Calculated properties

PBE0-D4//rev-vdW-DF2 gives bulk solid VOF<sub>3</sub> (layered solid with P21/c symmetry and 4 formula units per primitive unit cell) (remark: the same calculation in rev-vdW-DF2 missed its lab check on differences between like compounds; melting and decomposition are ignored; the volume may be wrong, to judge by measurements) a log10 of the vapor pressure in Pa (-150 °C) of -3.7, a log10 of the vapor pressure in Pa (-100 °C) of 1.8, a log10 of the vapor pressure in Pa (-50 °C) of 4.7, a log10 of the vapor pressure in Pa (25 °C) of 7.3 and a sublimation temperature at a vapor pressure of 1 Torr of 178 K.

rev-vdW-DF2 gives a layer of C adatoms on the Si-terminated TiSi(210) surface (b < c < a setting) (lateral cell area: 0.97 nm²) (remark: not checked against measurements) a mean formation energy per adsorbate (1.0 per nm², against CH4(g) and H2(g)) of 1.93 eV.

PBE0-D3(BJ) gives the gas-phase reaction AlMe2Cl(PH3) → AlMe2Cl + PH3 a Al-P distance to the leaving ligand in the reactant of 2.554 Å, a total Wiberg-Mayer bond order to the leaving ligand of 0.49, a relaxed force constant of the bond that breaks of 52 N/m, a Bader charge on the leaving ligand in the reactant of 0.03 e and an electronic dissociation energy to unrelaxed fragments of 81 kJ/mol.

transition-state theory on r2SCAN+rVV10 predicts that the reaction Ru(chd)(CO)3 → Ru(chd)(CO)2* + CO* (Ru(chd)(CO)3 = tricarbonyl(1,3-cyclohexadiene)ruthenium) on bare Mo(110) (1.12 nm² cell, gas at 10 Pa) (remark: this method missed its lab check on sticking probabilities) has a Arrhenius activation energy of the reaction from the adsorbed state (250 °C) of 0.36 eV, a log10 of the prefactor of the reaction from the adsorbed state in s⁻¹ (250 °C) of 13.1, a log10 of the rate constant of the reaction from the adsorbed state in s⁻¹ (250 °C) of 9.7, a log10 of the reverse rate constant in s⁻¹ (250 °C) of 7.1 and a log10 of the forward rate per site in s⁻¹, ignoring the reverse reaction (250 °C) of 4.2.